Calculated properties

thermal ALD of Ru on Ru(0001) from Ru(Me-amd)2(CO)2, then AlH3(N(CH3)3), doses: 10 Pa for 2 s then 100 Pa for 10 s, with 5 s purges, Me-amd: N,N'-dimethylacetamidinate; a mean-field microkinetic model on RPBE//rev-vdW-DF2 (worse than guessing on published processes) (remark: this model missed its lab check; the model has no sink for the precursor's carbon, so any that stays limits growth; no growth of Ru, with solid AlN favoured; that may be false, as this functional puts deposition too far uphill; the co-reactant alone keeps depositing its own metal); net GPC (Ru, 100 °C): 0.00 atoms/nm²